Simulation summary

crystal  symmetry  theory  result
(HCl)$_{2}$(Br$_{2}$)  No. 2  r²SCAN+rVV10  Br NQCC (absolute value) 754 MHz; frequency of the uppermost Br NQR line 378 MHz; principal component of the electric field gradient at the chlorine site 28.3 ×10²¹ V/m²; electric field gradient asymmetry η at the chlorine nucleus 0.23; Cl NQCC (absolute value) 55.8 MHz; frequency of the uppermost Cl NQR line 28.2 MHz
Ca$_{2}$Rh$_{4}$SbAs$_{3}$  No. 115  r2SCAN meta-GGA  Sb NQCC (absolute value) 272 MHz; frequency of the uppermost Sb NQR line 81.7 MHz
yavapaiite-type BaGe(PO$_{4}$)$_{2}$  -  r2SCAN meta-GGA  Ge NQCC (absolute value) 12.5 MHz; frequency of the uppermost Ge NQR line 2.03 MHz; principal component of the electric field gradient at the phosphorus site -2.65 ×10²¹ V/m²; electric field gradient asymmetry η at the phosphorus nucleus 0.07
Cs$_{2}$NaLuBi$_{2}$  No. 72  r²SCAN+rVV10  Na NQCC (absolute value) 1.74 MHz; frequency of the uppermost Na NQR line 0.992 MHz; principal component of the electric field gradient at the lutetium site -9.69 ×10²¹ V/m²; electric field gradient asymmetry η at the lutetium nucleus 0.43; Lu NQCC (absolute value) 818 MHz; frequency of the uppermost Lu NQR line 172 MHz